First-principles data

Task: estimate the r2SCAN+rVV10 result for the etch step *HfBr2 + HBr(g) → *HfBr2-Br + H (on 1 O) (HBr splitting its H-Br bond; once the site has reacted with 2 HBr) on bare monoclinic HfO2(001) (1.06 nm² cell) (remark: the surface is metastable, as it has a lower form).
Answer: Hf-Br separation at the saddle point (bond formed in the reaction) 3.45 angstrom, interatomic Br-H distance in the activated complex (bond cleaved by the reaction) 1.53 angstrom and ω_imag at the TS, lower bound on its absolute value 91 cm^-1